First-principles data

low-density a-InGaZnO4 (ρ = 5.53 g/cm³), Zn atom (bonded to 4 O; 3.80 Å from the defect) at interstitial H (charge -1; as a hydroxyl; nearest metals Zn at 2.4 Å, Zn at 2.4 Å, Ga at 2.5 Å, In at 2.9 Å and Ga at 2.9 Å) | r2SCAN (remark: not checked against measurements; a learned potential made the glass; metals trap two of the electrons, and in HSE06 such forms are almost never as stable as charge +1; includes a lasting rearrangement of the glass; without the cell's charged background, about 0.2 eV higher per unit of positive charge; with the core hole its sign may differ) | Zn 1s BE shift (initial state only) vs. mean Zn BE of the defect-free film: -0.42 eV | initial-state Zn 1s core-level binding energy shift relative to the same atom in the defect-free structure: -0.10 eV